Computed values

Q: What does PBEsol+D3(BJ) give for a (110)-oriented surface of gallium antimonide in P4/mmm, No. 123 (t_film = 5.8 Å) (remark: doubtful: it includes the strain energy of another functional's geometry)?
A: The E_surf is 0.70 J m-2.

Q: What does r2SCAN meta-GGA give for a (110)-oriented surface of Heusler AlMn₂V (t_film = 4.1 Å) (remark: doubtful: it includes the strain energy of another functional's geometry)?
A: The E_surf is 2.03 J m-2.

Q: What does PET-OMAD-S (machine-learned potential) give for a (112̄0)-oriented surface of yuanjiangite (AuSn) (t_film = 8.7 Å)?
A: The E_surf is 0.78 J m-2.

Task: estimate the PET-OMAD-S (machine-learned potential) result for a (101̄0)-oriented surface of C₃Hf₂Zr in P3̄m1, No. 164 (t_film = 11.3 Å).
Answer: E_surf 3.88 J m-2

Task: estimate the GGA-PBEsol result for a (110)-oriented surface of RuTa₂W in P4/mmm, No. 123 (t_film = 9.0 Å).
Answer: E_surf 3.07 J m-2

Q: What does WC give for a (112̄0)-oriented surface of ordered Ba₀.₅Sr₀.₅F₂ in R3̄m, No. 166 (t_film = 8.6 Å) (remark: doubtful: it includes the strain energy of another functional's geometry)?
A: The E_surf is 0.43 J m-2.

Q: What does PET-MAD-S 1.6 (machine-learned potential) give for a (100)-oriented surface of HfMoO₅ in Pmn2₁, No. 31 (t_film = 3.8 Å)?
A: The E_surf is 0.43 J m-2.

Q: What does GGA-PBE give for a (110)-oriented surface of ordered Sc₀.₂₅Ga₀.₂₅Al₀.₅N in P4mm, No. 99 (t_film = 4.3 Å)?
A: The E_surf is 0.96 J m-2.

Task: estimate the r2SCAN meta-GGA result for a (112̄0)-oriented surface of ordered AlP₀.₆As₀.₄ in R3m, No. 160 (t_film = 3.9 Å) (remark: doubtful: it includes the strain energy of another functional's geometry).
Answer: E_surf 0.76 J m-2

Q: What does PW91 give for the (001) surface of W3Mo2 in C2/m (10.0 Å film) (remark: doubtful: it includes the strain energy of another functional's geometry)?
A: The E_surf is 3.23 J m-2.

Q: What does r2SCAN meta-GGA give for the (100) surface of Ag2NiSn in Pmn21 (4.6 Å film)?
A: The E_surf is 0.80 J m-2.

Q: What does GGA-PBE give for a (112̄0)-oriented surface of HfN₂Ta in P6̄m2, No. 187 (t_film = 6.1 Å)?
A: The E_surf is 2.27 J m-2.